DFT results

Calculations on MoW2Sn6 [C222] with r2SCAN meta-GGA yield an excess enthalpy over a mechanical mixture of P6222 MoSn2 and P6222 WSn2 of -2.954 meV per atom.